formula; symmetry; case; method; remark; result
monoclinic HfO2; P21/c; C on O's site next to Y on Hf's site, charge 0, spin 1/2, on the O site with 3 Hf at a mean 2.08 Å, about C1 symmetry, nucleus: O with 3 Hf at 2.06 to 2.09 Å, 2.76 Å from the atom with the most spin; HSE06 hybrid DFT; -; "Fermi contact hyperfine coupling a_iso of ¹⁷O -12.9 MHz; A_dip(¹⁷O) (A∥ = A_iso + 2A_dip) -4.55 MHz; electric quadrupole interaction constant eQV_zz/h of O-17 -0.95 MHz; asymmetry parameter of the electric-field-gradient (EFG) tensor 0.77; ∫(ρ↑ − ρ↓) dV over the atom's Voronoi cell 0.029 electrons; l = 0 projected spin population in the atom's PAW sphere 0.002 electrons"
α-cristobalite SiO2(101) with 4.9 single silanols per nm²; -; "band of the bend of OH bonded to Si (mixed with the Si-O stretch of OH bonded to Si; motion of the slab's own bonds; one mode per cell) at the reacting site after the step O-Hf(C5H5)(NMe2)2* → O-HfH(C5H5)(NMe2)* + MeN=CH2 (earlier: HfCp(NMe2)3 binds at O-H and loses NMe2 as HNMe2), 1.6 nm² cell"; r2SCAN+rVV10; the product may have lower forms; fraction of the band's vibrational character from the assigned motion 47 %
hydroxylated monoclinic ZrO2(-111), with 4.5 bridging OH per nm²; -; "surface O atom (bonded to Zr, and to Al of the adsorbate; accepting an H bond from O; 0.3 Å above the adsorbate-free surface's top heavy atom) beside the adsorbed product of the step O-H* + AlMe2Cl → O-AlMeCl* + CH4, coverage 0.75 per nm²"; r2SCAN+rVV10; the product may have lower forms; "bond length d(O-Zr) 1.98 angstrom; O(surface)-Al(adsorbate) bond distance 1.73 angstrom; H···acceptor distance of the hydrogen bond accepted from O 2.13 angstrom"
COOH adsorbed on Rh(111) precovered with 1.9 (Cp) per nm²; -; 1.57 nm² cell; rev-vdW-DF2; this method missed its lab check on clean surfaces; formation energy relative to H₂O(g), CH₄(g) and H₂(g) 1.07 eV